Computed values

According to revTPSS, Nb4Se3S (P-6m2) (at 5 GPa) (remark: doubtful: the average over energy may be far from the value at the Fermi level itself, and can even change the other way) has a density of states N(E) averaged over approximately EF ± 0.2 eV of 0.514 states/eV per atom.